First-principles data

low-cristobalite SiO₂(101) (single-silanol coverage: 4.9 nm⁻²), band of the Si-O stretch of OH bonded to Hf and Si (one mode per cell) at the reacting site before the step O-HfBr3* + H2S → O-HfBr2(SH)* + HBr (earlier: HfBr4 binds at O-H and loses Br as HBr), 1.6 nm² surface cell
functional: HSE06-D3(BJ)
average length of the stretching bonds: 1.674 Å